Calculated properties

Q: What does Boltzmann equation in the hybrid HSE06 give for orthorhombic AgCs$_2$SbTe$_4$ (Fddd, no. 70) (temperature: 300)?
A: The mean frequency-normalised phonon linewidth at room temperature from HSE06 Boltzmann transport is 11.16 %.

Task: estimate the r²SCAN+rVV10 with the gap of HSE06, with independent particles result for trigonal Mo$_8$Hg$_3$Se$_{16}$ (P$\bar{3}$m1, no. 164).
Answer: maximum refractive index over all polarization directions at a wavelength of 1550 nm 3.95

Q: What does r²SCAN+rVV10 give for monoclinic Ag$_2$NOF$_7$(001) (P2$_1$, no. 4)?
A: The surface energy per unit area is 0.28 J m⁻².

Task: estimate the Meep, on r²SCAN+rVV10 result for Hf5Se8 (C2/m).
Answer: dense-line contrast of the mask 98.9 % and best focus (BF) difference between two pitches on the photomask 6.8 nm

Q: What does r²SCAN+U give for MgMo2O4 (Fd-3m)?
A: The mass per unit volume is 5.49 g/cm^3 and the E$_{hull}$ (compound itself excluded from the hull) is -4 meV/atom.

Task: estimate the a photodiode's simulation (drift-diffusion, with HSE06's gap and carriers and r²SCAN+rVV10's spectrum) result for RbNbS2 (P-6m2) (wavelength: 850, thickness: 1500, diameter: 20, bias: 2, gap: HSE06, bands: hse06).
Answer: photodiode 3 dB bandwidth 6.47 GHz, quantum efficiency at a wavelength of 850 nm 98 %, bandwidth-efficiency product (BEP) 6.31 GHz and saturation current density J$_{sat}$ 603.6 A/cm²

Q: What does DFT (r2SCAN) give for hexagonal close-packed Al?
A: The ratio of the second-largest to the largest principal plasma energy is 0.93, the α$_{sol}$ (flat surface) is 7 %, the T$_{vis}$ (daylight, 200 nm thick film) is 0.00 %, the LSPR quality factor −ε′/ε″ (λ = 555 nm) is 4.17, the R at 555 nm is 94 % and the reflectance contrast between polarisations at 555 nm is 1 points.

Task: estimate the DFT (r2SCAN) result for tetragonal Co$_2$Fe$_2$Ta$_3$Sc$_2$Sr$_2$Sb$_5$S$_2$ (I$\bar{4}$m2, no. 119).
Answer: formation energy per atom -0.90 eV per atom

Task: estimate the DFT (r2SCAN) result for the (112) surface of Zr3SnO8 (I-42m).
Answer: surface energy per unit area 1.34 J m⁻²

Task: estimate the DFT (PBEsol) result for rhombohedral Sc$_3$NaS$_4$ (R$\bar{3}$m, no. 166) (wavelength: 633, thickness: 10).
Answer: plasma energy (minimum over polarisation directions) 1.13 eV, ratio of the second-largest to the largest principal plasma energy 1, optical transmission window width above the lowest-energy plasmon 0.31 eV, R at 633 nm 15 %, LSPR quality factor −ε′/ε″ (λ = 633 nm) 0.00 and L* 42

Q: What does DFT (PBEsol) give for tetragonal Cd$_3$Au$_4$Ta$_3$ (P4/mmm, no. 123)?
A: The mass per unit volume is 15.40 g/cm^3, the E$_{hull}$ (compound itself excluded from the hull) is 36 meV/atom and the density of states at the Fermi level is 0.44 per eV per atom.

Q: What does r²SCAN+rVV10 give for orthorhombic HgLi$_2$Te$_2$(010) (Fdd2, no. 43)?
A: The surface energy per unit area is 0.25 J m⁻².

Task: estimate the hybrid DFT (HSE06) result for orthorhombic ordered Mg$_{0.5}$Zn$_{0.5}$S (Pmn2$_1$, no. 31).
Answer: total magnetic moment per atom 0.00 μ_B/atom

Q: What does r²SCAN+rVV10 give for rhombohedral NaSbTeSe (R3m, no. 160)?
A: The formation energy per atom is -0.63 eV per atom.

Task: estimate the DFT (r2SCAN) result for hexagonal Ni$_3$W$_3$B$_2$ (P$\bar{6}$2m, no. 189).
Answer: average volume per atom 11.2 Å^3/atom

Task: estimate the r²SCAN+rVV10 result for rhombohedral SnHfO$_3$ (R3m, no. 160).
Answer: B$_0$ 134 GPa